When the Zn₂H₂O (001) surface (space group I4̄m2) is calculated with r²SCAN, the surface energy σ is 0.05 J m-2.
When the CsNbTeO₆ (011) surface (space group Imma) is calculated with r²SCAN (remark: may be polar), the surface energy σ is 1.10 J m-2.
When the L12 NiPt₃ (211) surface (space group Pm3̄m) is calculated with r²SCAN, the surface energy σ is 1.99 J m-2.
We ran r²SCAN on the (230) surface of ZnBe3Se4 (space group Pmn21) and found that its surface energy σ is 0.45 J m-2.
When the HfSi₂O₆ (100) surface (space group C2/c) is calculated with r²SCAN, the surface energy σ is 1.12 J m-2.
We ran r²SCAN+rVV10 on the Zn₃GeTe₅ (111) surface (space group P1) and found that its surface energy σ is 0.42 J m-2.
We ran r²SCAN on the (111) surface plane of diiron arsenide (Fe₂As) (space group Amm2) and found that its surface energy σ is 0.67 J m-2.
We ran r²SCAN+rVV10 on the KLi₂SbTe₄ (301) surface (space group I4̄2m) (remark: perhaps lowered by a distortion) and found that its surface energy σ is 0.33 J m-2.
We ran r²SCAN+rVV10 on the Sr₄GeTe₂ (131̄) surface (space group Cc) (remark: may be polar) and found that its surface energy σ is 0.75 J m-2.
When the (20-21) surface of TeS (space group P3121) is calculated with r²SCAN+rVV10, the surface energy σ is 0.22 J m-2.
When the TiW₇ (111) surface (space group P4/mmm) is calculated with r²SCAN, the surface energy σ is 3.81 J m-2.
We ran r²SCAN+rVV10 on the LaCuSb₂ (112) surface (space group P4/nmm) and found that its surface energy σ is 0.99 J m-2.